Calculated properties

According to PBEsol, Cu3Mo2NiTi6 (I4mm) (remark: doubtful: the cell and its end members may not have kept one structure) has an E_mix (ref. Ti3MoCu2 and Ti3MoNi2, both P4/mmm) of 2.099 meV/atom.